Simulation summary

Crystal	System	Theory	Remark	Result
oxygen vacancy (V_O) in amorphous indium gallium zinc oxide with In:Ga:Zn = 1:1:2	162-atom model no. 7	HSE06 + transition-state theory with r2SCAN prefactors	a learned potential made the glass; not checked against measurements; corrected for the glass's own relaxation	Arrhenius pre-exponential of the diffusivity as log10(D0 in cm²/s), q = +2, T = 100–400 °C -1.3
interstitial H in amorphous In-Ga-Zn oxide (In:Ga:Zn = 2:1:1)	171-atom sample no. 4	HSE06 (relaxed in HSE06) + transition-state theory with r2SCAN prefactors	a learned potential made the glass; the activation energy is too high, to judge by measurements	Arrhenius pre-exponential of the diffusivity as log10(D0 in cm²/s), q = +1, T = 100–400 °C -2.7
amorphous indium gallium oxide (In:Ga = 1:1 in atomic ratio) with interstitial hydrogen	180-atom model no. 2	HSE06 + transition-state theory with r2SCAN prefactors	a learned potential made the glass; the activation energy is too high, to judge by measurements	Arrhenius pre-exponential of the diffusivity as log10(D0 in cm²/s), q = +1, T = 100–400 °C -1.3